First-principles data

## clean Co(0001) vs. amorphous SiO₂ with 4.1 OH/nm², initial uptake of tricarbonyl(trimethylenemethane)ruthenium after the inhibitor acetic acid (100 Pa; a full layer wherever it stays), gas-phase precursor at a pressure of 10 Pa
transition-state theory on r²SCAN+rVV10 (no better than guessing on published processes) results
remark: this method missed its lab check on sticking probabilities; first steps on ideal surfaces, not a film's selectivity; one patch of a glass that a learned potential made; the reference surface relaxed to a lower form; the slab has a lower form; this approach missed its lab check on selectivity; uptake on SiO2 may be too high
log10 of the uptake rate ratio of Co(0001) to SiO₂ at 150 °C: -3.2